First-principles data

crystal & space group & system & method & mean radial displacement of the defect's first coordination shell (positive outward) [angstrom] & largest host-atom relaxation distance [angstrom] \\
\hline
A-site-ordered perovskite Cu$_{3}$Fe$_{4}$LuO$_{12}$ & - & neutral Fe vacancy, supercell size: 40 atoms & r²SCAN & 0.147 & 0.497 \\
LiSr2RuO6 & Fm-3m & neutral Sr vacancy, 40-atom cell & r²SCAN & 0.043 & 0.076 \\
orthorhombic ZrIBr$_{2}$ & Amm2, no. 38 & neutral Br vacancy (site 3 of 3), supercell size: 32 atoms & r2SCAN+D3(BJ) & 0.175 & 0.284 \\
orthorhombic Zn$_{3}$Sc$_{2}$Si & Fmmm, no. 69 & neutral Si vacancy, supercell size: 36 atoms & r²SCAN & -0.091 & 0.233 \\